Computed values

According to r2SCAN, a P substitutional on S (P_S) in tetragonal ordered PbS0.25Se0.5Te0.25 in P4/mmm, no. 123 (1/4 substitution) has a computed widest band gap in the vicinity of the Fermi level of 0.336 eV and a computed highest occupied to lowest unoccupied eigenvalue gap of 0.000 eV.
According to HSE06, an Ir substitutional on Ru (Ir_Ru) in rhombohedral Ga2ZnRuSc4 in R-3m, no. 166 (1/4 substitution) has a mean density of states in a window of roughly ±0.4 eV centred on EF of 0.349 states/eV per atom.
According to MVS, the (111) surface plane of cubic Rh3V in Pm-3m, no. 221 (t_film = 4.3 Å) has a computed energy band gap of 0.00 eV.
At the HISS level, cubic ZnAgCr4Se8 in F-43m, no. 216 shows a net spin moment of 0.79 μ_B/atom.
At the r2SCAN level, triclinic Cd4Rb4O2Se3S in P1, no. 1 shows a cell volume per atom of 26.9 Å³/atom.
At the r2SCAN+rVV10 level, the (100) surface of Rb2MnHgCl6 in Fm-3m (14.4 Å film) (remark: not the ground state) shows a net spin moment of 0.50 μ_B/atom.
According to PBEsol, the (11-20) surface plane of WC-type hafnium monosulfide in P-6m2, no. 187 (t_film = 10.1 Å) has a vacuum work function of 3.75 eV.
At the r2SCAN+rVV10 level, a neutral Se-on-S antisite in Ba4SSe3 in R-3m (32-atom cell) shows a computed widest band gap in the vicinity of the Fermi level of 2.305 eV and a computed highest occupied to lowest unoccupied eigenvalue gap of 2.305 eV.
According to r2SCAN, a Cu substitutional on Ta (Cu_Ta) in M'-type yttrium tantalate (1/4 substitution) has a substitution energy of 12.77 eV.
According to vdW-DF3-opt1, the (110) surface plane of triclinic Bi2RbBr7 in P-1, no. 2 (t_film = 12.7 Å) has an IP of 5.87 eV.
At the HSE06 level, orthorhombic Sn2InAg7Au2 in Amm2, no. 38 shows a mean density of states in a window of roughly ±0.4 eV centred on EF of 0.273 states/eV per atom.
According to LDA, the (11-20) surface plane of trigonal ZnCdMgSe3 in P3m1, no. 156 (t_film = 6.2 Å) has a computed energy band gap of 1.81 eV.
According to HSE06, a Re substitutional on W (Re_W) (next to 8 Al and 4 Cu) in tetragonal Al10CuCoW4 in P4/mmm, no. 123 (Re doping level: 25%) has a mean density of states in a window of roughly ±0.4 eV centred on EF of 0.116 states/eV per atom, a degree of spin polarisation around EF of -0.62 %, a net spin magnetization integrated over the cell of 3.035 μ_B and a max. atomic spin moment ms of 2.010 μ_B.
According to PBEsol, the (010) surface plane of orthorhombic CdPb2SeTe2 in Imm2, no. 44 (t_film = 9.3 Å) has an electron affinity χ of 4.07 eV.
According to LDA, a free-standing 2D crystal of trigonal ZrP2O6F2 in P-3m1, no. 164 (1-layer) has an IP of 8.23 eV.
At the r2SCAN level, the (110) surface plane of cubic AlCuRhSc in F-43m, no. 216 (t_film = 10.9 Å) shows a mean density of states in a window of roughly ±0.2 eV centred on EF of 0.568 states/eV per atom.
At the PBEsol level, a neutral Rh antisite on the Ga site (Rh_Ga) in hexagonal GaZn2Rh in P6_3/mmc, no. 194 (pure-element reservoirs, 32-atom supercell) (remark: doubtful) shows a formation energy of -0.16 eV.
At the PBEsol level, a neutral Si antisite on the Ge site (Si_Ge) in tetragonal ordered ZrTiGe0.5Si0.5 in P4mm, no. 99 (pure-element reservoirs, 24-atom supercell) shows a formation energy of -0.06 eV.
According to HSE06, a F substitutional on C (F_C) in trigonal CV2 in P-3m1, no. 164 (1/9 substitution) has a mean density of states in a window of roughly ±0.4 eV centred on EF of 0.477 states/eV per atom.
At the DD-RSH-CAM level, a neutral missing O atom (Va_O) (site 1 of 10) in triclinic ordered Ta0.5Nb0.5VO5 in P1, no. 1 (28-site supercell) shows a computed widest band gap in the vicinity of the Fermi level of 4.633 eV, a computed highest occupied to lowest unoccupied eigenvalue gap of 4.633 eV, a net spin magnetization integrated over the cell of 2 μ_B and a max. atomic spin moment ms of 0.835 μ_B.
According to PBEsol, tetragonal Rh4Cr in I4/m, no. 87 has an a of 5.920 Å, a cell parameter along the c axis of 3.757 Å, a mass per unit volume of 11.70 g/cm³, an average distance from each atom to its closest neighbor of 2.626 Å and a minimum distance between any two atoms of 2.623 Å.
According to PBEsol, the (100) surface plane of tetragonal AlAg2BO4 in I-4, no. 82 (t_film = 7.2 Å) has an IP of 5.57 eV.
According to HSE06, the (110) surface plane of tetragonal Al5Ir4Ta in P4/mmm, no. 123 (t_film = 8.3 Å) (remark: doubtful: it includes the strain energy of another functional's geometry) has a surface formation energy of 2.28 J m-2.
At the r2SCAN+D3(BJ) level, a free-standing 2D crystal of monoclinic scandium oxyiodide in C2/m, no. 12 (number of layers: 2) shows an energy of cleavage of 0.24 J m-2.
At the SCAN+rVV10 level, MgYAu4Al2 in R-3m shows a mean density of states in a window of roughly ±0.4 eV centred on EF of 0.359 states/eV per atom.
At the vdW-DF3-opt1 level, W substituting for Li in LiZr3 in I4/mmm (1 in 8) shows a mean density of states in a window of roughly ±0.4 eV centred on EF of 1.123 states/eV per atom.
At the PBEsol level, tetragonal GaAg2ScS4 in I-4, no. 82 shows an a of 5.624 Å and a cell parameter along the c axis of 11.17 Å.
At the rVV10 level, triclinic ZrSe2Br2 in P-1, no. 2 (remark: doubtful) shows an average electron effective mass of 1.70 m_e.
According to GAM, a neutral missing Si atom (v_Si) in rhombohedral Cu2BaSi in R-3m, no. 166 (32-site supercell) has a mean density of states in a window of roughly ±0.4 eV centred on EF of 0.480 states/eV per atom.
At the PBEsol level, a Mg substitutional on Na (Mg_Na) in alpha-sodium monouranate (1/8 substitution) shows a substitution energy of -0.65 eV.
At the r2SCAN+rVV10 level, an Os substitutional on Fe (Os_Fe) in B2 FeCo in Pm-3m, no. 221 (1/16 substitution) shows a mean density of states in a window of roughly ±0.4 eV centred on EF of 0.476 states/eV per atom, a degree of spin polarisation around EF of -36.17 %, a net spin magnetization integrated over the cell of 75.62 μ_B and a max. atomic spin moment ms of 3.108 μ_B.
At the HSE06+D3 level, a free-standing 2D crystal of monoclinic BiSb3S2Te4 in Pm, no. 6 (1-layer) shows a computed energy band gap of 1.22 eV.